First-principles data

amorphous oxide of In and Zn in the atomic ratio 1:5, In atom (with a share of the trapped electrons; neighbours O at 2.11, 2.15 and 2.17 Å; nearest metal Zn at 2.52 Å; 1.65 Å from the defect) at an O vacancy with one H 3.5 Å away (charge -1; as H on metal; the missing O was bonded to 1 In and 3 Zn; the metals nearest to the vacant site are In at 1.6 Å, Zn at 1.9 Å, Zn at 2.6 Å, Zn at 2.6 Å and Zn at 3.0 Å)
functional: r2SCAN
remark: such values missed their lab check, which had only other elements; a learned potential made the glass; metals trap two of the electrons, and in HSE06 such forms are almost never as stable as charge +1; includes a lasting rearrangement of the glass
quadrupole coupling C_Q of ¹¹⁵In: -454 MHz
field-gradient asymmetry η: 0.34

amorphous In-Ga oxide (In:Ga = 2:1), In atom (bonded to 5 O and 1 H; to 6 O without the defect; 2.21 Å from the defect) at an O vacancy holding two H (charge 0; as two H on metals; the missing O was bonded to 4 In; nearest metals In at 2.2 Å, In at 2.2 Å, In at 2.3 Å, In at 2.4 Å and Ga at 3.7 Å)
functional: r2SCAN
remark: such values missed their lab check, which had only other elements; a learned potential made the glass
quadrupole coupling C_Q of ¹¹⁵In: -173 MHz
field-gradient asymmetry η: 0.80

amorphous oxide of In and Ga in the atomic ratio 3:1, In atom (bonded to 6 O at 2.08 to 2.45 Å), quenched structure 7, no defects
functional: LAK on r2SCAN geometries
remark: such values missed their lab check, which had only other elements; a learned potential made the glass; the sign means little, as η is near 1
quadrupole coupling C_Q of ¹¹⁵In: -228 MHz

amorphous oxide of In and Ga in the atomic ratio 1:1, In atom (neighbours O at 2.08, 2.12, 2.16, 2.19 and 2.23 Å; nearest metal In at 3.23 Å; 3.54 Å from the defect) at an O vacancy (charge +2; the missing O was bonded to 3 In and 1 Ga; nearest metals In at 2.0 Å, In at 2.1 Å, Ga at 2.3 Å, In at 2.5 Å and Ga at 3.3 Å)
functional: LAK on r2SCAN geometries
remark: such values missed their lab check, which had only other elements; a learned potential made the glass
quadrupole coupling C_Q of ¹¹⁵In: 121 MHz
field-gradient asymmetry η: 0.72